According to PBE+D3(BJ), ordered AlAs0.5Sb0.5 [P3m1] has an elastic tensor component C13 of 28.57 GPa, an elastic tensor component C33 of 130.4 GPa, an elastic tensor component C44 of 26.91 GPa, a VRH Poisson's ratio of 0.265, a Vickers hardness H_V from an empirical formula of 5.084 GPa and a longitudinal wave speed c_L in a polycrystal of 5.129 km s⁻¹.
At the DFT-PBE level, a two-dimensional crystal of ordered In0.5Ga0.5S (keeping the InGaSe2 lattice) shows an ionization potential of 6.06 eV.
According to DFT-PBEsol, Al9Pt2 [P21/c] (+2.25% equibiaxial strain in (001), other strain components zero) has a mean nearest-neighbour distance of 2.590 Å, a distance from aluminum to the closest atom in its first coordination shell of 2.556 Å and a maximum first-shell bond length around aluminum of 3.236 Å.
According to PET-OMat-S (machine-learned potential), CuAu-ordered Ga0.5Al0.5N [P-4m2] (ε_biax = -1.5% in the (110) plane) has a total energy per atom referenced to zero strain of 4.452 meV atom⁻¹ and a mean biaxial stress (tension positive) of -4.351 GPa.